UIrSi$_{3}$ (space group I4mm, No. 107) / r2SCAN / electrons per atom (filled shells, Si 3p): 2.6 / band centre from the Fermi level (filled shells, Si 3p): -4.40 eV